[RPBE//rev-vdW-DF2] splitting of adsorbed CO into C and O adatoms on Co/Si-terminated CoSi(100): activation barrier from the adsorbed reactant = 3.03 eV, energy of the transition state relative to the gas-phase reactant = 1.31 eV
[scalar-relativistic r2SCAN] an isolated pair of neutral Cd and Sb atoms, lowest electronic state found, relative to the separate atoms (remark: not checked against measurements): interaction energy (1.4 Å apart) = 49.27 eV, interaction energy (1.5 Å apart) = 32.29 eV, interaction energy (1.6 Å apart) = 21.25 eV, interaction energy (1.8 Å apart) = 9.124 eV, interaction energy (2 Å apart) = 3.720 eV, interaction energy (2.2 Å apart) = 1.352 eV
[r2SCAN] SrTiO3 [Pm-3m], cubic perovskite structure, in tension along [111], other stresses relaxed (remark: in r2SCAN the structure is unstable, or nearly so, even before it's strained; run without spin, though a magnetic state lies lower at the highest stress): true tensile stress (at 1% tensile strain) = 2.97 GPa, true tensile stress (at 2.5% tensile strain) = 7.24 GPa, true tensile stress (at 5% tensile strain) = 13.9 GPa, true tensile stress (at 7.5% tensile strain) = 19.9 GPa, true tensile stress (at 10% tensile strain) = 25.5 GPa, true tensile stress (at 12.5% tensile strain) = 30.5 GPa
[ωB97M-V//ωB97X-D3(BJ)] gaseous GeF4(PH3), name: tetrafluoro(phosphine)germanium: P 3p share of the orbital emptied by vertical ionization = 54 %, F 2p share of the orbital emptied by vertical ionization = 26 %, P 3s share of the orbital emptied by vertical ionization = 9 %, H 1s share of the orbital emptied by vertical ionization = 6 %, root-mean-square radius of the orbital emptied by vertical ionization = 1.7 Å
[rev-vdW-DF2] reaction MoH2Cp2* → MoHCp2* + H* on Mo(110) precovered with 11.4 O per nm², supercell area of 1.75 nm² (remark: this method missed its lab check on clean surfaces' barriers; the layer has a lower arrangement that the search missed; the barrier may be far too high, as the path may not begin at the reactant's lowest pose; the layer rearranges into a higher form than its reference, and a lower one may exist; a lower path, on which other bonds change too, may exist): activation barrier from the adsorbed reactant = 1.78 eV, energy of the transition state relative to the gas-phase reactant = -0.21 eV
[HSE06] sinoite (Si₂N₂O), Zn_Si, charge 0, spin 1, about C1 symmetry, nucleus: O with 2 Si at 1.61 to 1.64 Å, 2.66 Å from the atom with the most spin: net p spin on the atom (in its PAW sphere) = 0.017 electrons
[ωB97X-D3(BJ)] gaseous OsMe3⁻, singlet, anion of: trimethylosmium: zero-point energy = 2.824 eV
[r2SCAN+rVV10] tetragonal (P42/nmc) ZrO2 with Sc on 3.12% of the cation sites and Cl on 1.56% of the anion sites, stress-free, one quasi-random Zr31ScO63Cl cell: volume per cation site = 34.17 Å³
[HSE06] 4H-SiC, Fe_C, at the 2a Wyckoff position, CN = 4 (Si), d_avg = 1.89 Å, Δμi = 0 for all exchanged species, referenced to the pure elements (remark: a hybrid suits this metal reservoir poorly; not checked against measurements): formation energy with Fermi level at valence band top (charge -2) = 11.91 eV
[ωB97M-V/SMD//B3LYP-D4] acid attack by aqueous H₃O⁺ on the silicon nitride model cluster Si(NH₂)₂F-N(SiH₃)₂ with hydrolysis of its Si–N bond, plus 3 explicit H2O, etchant conc. 1 M, proceeding associatively (remark: this method missed its lab check): Gibbs energy of the reactant complex relative to the separated reactants (25 °C) = 10.3 kJ/mol, Gibbs energy of the first transition state relative to the separated reactants (Si-O forms, 25 °C) = 22.1 kJ/mol, Gibbs energy of the first intermediate relative to the separated reactants (adduct, 25 °C) = -3.1 kJ/mol, Gibbs energy of the second transition state relative to the separated reactants (H transfer, 25 °C) = 7.8 kJ/mol, Gibbs energy of the second intermediate relative to the separated reactants (adduct, 25 °C) = 3.2 kJ/mol, Gibbs energy of the third intermediate relative to the separated reactants (adduct, 25 °C) = -57.4 kJ/mol
[PBE0-D3(BJ) on r2SCAN+rVV10 geometries] amorphous Si₄₀O₇₀ (SiOₓ, x = 1.75), reaction Si-O + NH3 → Si-NH2 + H-O of one molecule with one Si-O bond, for cleavage of one 1.63 Å bond selected for a low transition-state energy, where the attacked Si has 4 O neighbors and the departing O has 2 Si neighbors, with an Si–O–Si angle of 137° (remark: not checked against measurements; the glass is a bond-switching model): energy of the molecule beside the bond before it reacts (relative to the free gas and the empty glass) = -0.60 eV
[r2SCAN on r2SCAN+rVV10 geometries] fluorinated (001) surface of monoclinic ZrO₂ with a bridging F coverage of 7.5 nm⁻², surface O atom (bonded to 2 Zr; 0.2 Å below the surface's top heavy atom; one of 4 alike): Bader charge of O (ground state) = -1.17 e, Bader charge of O (with the core hole, counting its charge) = -0.72 e